First-principles data

Within PET-OMAD-S (machine-learned potential), ordered Al0.5In0.5B2 (Pmma, No. 51) ((2+2) SL) is found to have an energy of formation of 0.37 eV/atom. Within DFT-PBEsol, Mg2HgAs2 (P3m1, No. 156) is found to have a reflectance at 589 nm of 49.40 %, a refractive index at 589 nm of 4.641, an extinction coefficient at 589 nm of 2.206, a refractive index at 193 nm of 0.829 and an extinction coefficient at 193 nm of 2.218. Within WC, UBiTe (P4/nmm, No. 129) is found to have a density of states within about 0.4 eV of the Fermi level of 2.163 states/eV per atom, a spin polarisation near the Fermi level of 86.87 % and a largest spin moment on one atom of 2.422 μB. Within DFT (r2SCAN), W2Rh4CuNi (P4/nmm) (2 + 2 superlattice) is found to have an energy of formation of -0.17 eV/atom. Ni5CuSb2 (R-3m) was studied in DFT-PBEsol, where its density of states within about 0.4 eV of the Fermi level equals 0.604 states/eV per atom. Nb3S (Pm-3n, No. 223) was studied in AM05, where its volume equals 15.7 Å³/atom. Within MACE-MPA-0 (machine-learned potential), ZrTiTa2Co2 (Cmmm) (1 + 1 superlattice) is found to have an energy of formation of -0.25 eV/atom. ordered CaPbAs0.5P0.5 (P4mm, No. 99) was studied in DFT (LDA) (remark: doubtful: it includes the strain energy of another functional's geometry), where its energy of formation equals -0.68 eV/atom. Within SevenNet-0 (machine-learned potential), cubic Laves phase lanthanum dialuminide is found to have a longitudinal speed of sound in a polycrystal of 4.241 km/s, a transverse speed of sound in a polycrystal of 1.765 km/s and an elastic Debye temperature of 210.6 K. Measurements on it find a Debye temperature of 374 K (cubic Laves). Within DFT-PBEsol, Co2PtAl3 (P4/mmm, No. 123) is found to have an energy of formation of -0.73 eV/atom. Mg3Cd3SeSTe4 (Cm) (1 + 1 superlattice) was studied in hybrid DFT (HSE06), where its volume equals 31.2 Å³/atom. YAgTe2 (P-3m1, No. 164) was studied in DFT (r2SCAN), where its mean electron mass equals 0.55 m_e. Ti8CoIr (P21/m) (2 + 2 superlattice) was studied in SG4, where its volume equals 15.2 Å³/atom. TaNbMo8 (P4/n) (2 + 2 superlattice) was studied in SevenNet-0 (machine-learned potential), where its volume equals 16.4 Å³/atom. ordered Zn0.5Cd0.5TiO3 (R3, No. 146) ((1+1) SL) was studied in DFT (r2SCAN), where its hole mass (harmonic mean over directions) equals 1.756 m_e. CuAgC4N6 (C2/m, No. 12) ((1+1) SL) was studied in EV93, where its mean electron mass equals 0.50 m_e. Within DFT (r2SCAN), Nb6GeSb (Pm-3, No. 200) ((1+1) SL) is found to have an energy of formation of -0.34 eV/atom. Within LAK, Mg2YLuAu4Zn4 (P2/m, No. 10) ((1+1) SL) is found to have a density of states within about 0.4 eV of the Fermi level of 0.397 states/eV per atom. Gd3InO (Pm-3m) was studied in hybrid DFT (HSE06), where its calculated band gap equals 0.00 eV. Ir2SnPb (P-6m2) was studied in LDA (VWN), where its density of states within about 0.4 eV of the Fermi level equals 0.500 states/eV per atom. Within DFT (LDA), MnIr2Co (P4/mmm, No. 123) is found to have a density of states within about 0.4 eV of the Fermi level of 1.126 states/eV per atom, a spin polarisation near the Fermi level of 34.47 %, a largest spin moment on one atom of 2.137 μB, a magnetocrystalline anisotropy (positive for an easy axis) of -0.637 meV/atom, a magnetocrystalline anisotropy per volume (positive for an easy axis) of -8.209 MJ/m³ and an orbital moment of the most magnetic element of 0.049 μB. Within SOGGA, Hf2CdC (Cmcm, No. 63) is found to have a density of states within about 0.4 eV of the Fermi level of 0.388 states/eV per atom. Within PET-OMAD-S (machine-learned potential), Zr2PdAuGa2 (P-6m2, No. 187) ((1+1) SL) is found to have a volume of 17.2 Å³/atom. Within HISS, Pt2Al3 (P-3m1, No. 164) is found to have a density of states within about 0.4 eV of the Fermi level of 0.146 states/eV per atom.